Calculated properties

At the r2SCAN+rVV10 level, ordered Cd₀.₈Zn₀.₂Te (space group R3m, No. 160) shows a shear modulus of 15 GPa and a Young's modulus of 40 GPa.
At the r2SCAN+rVV10 level, AgCd₂GaSe₂S₂ (space group Fmm2, No. 42) shows a shear modulus of 16 GPa and a Young's modulus of 45 GPa.
At the r2SCAN meta-GGA level, UCo₂Ge₂ (space group I4/mmm, No. 139) shows a shear modulus of 70 GPa and a Young's modulus of 180 GPa.
According to r2SCAN+rVV10, FeSbSe (space group P2₁/c, No. 14) has a shear modulus of 97 GPa and a Young's modulus of 230 GPa.
According to DFT (PBEsol), ZrNi₂Si₃ (space group I4/mmm, No. 139) has a shear modulus of 102 GPa and a Young's modulus of 256 GPa.
According to r2SCAN meta-GGA, Ti3SiC2 (space group P63/mmc) has a shear modulus of 148 GPa and a Young's modulus of 354 GPa. Experiment gives it a shear modulus of 139 GPa and a Young's modulus of 320 GPa (approximate value).
According to r2SCAN meta-GGA, Hf₂Ni₃Al₅ (space group Cmc2₁, No. 36) has a shear modulus of 74 GPa and a Young's modulus of 190 GPa.
At the r2SCAN+rVV10 level, Rh₃AsSe₇ (space group R3, No. 146) shows a shear modulus of 65 GPa and a Young's modulus of 161 GPa.